With PBE, we obtain for Al4GeO8 (C2/m, monoclinic) an atomic volume of 10.2 Å^3/atom.
With LDA, we obtain for Ga4S2SeTe (Pm, monoclinic) an atomic volume of 24.6 Å^3/atom.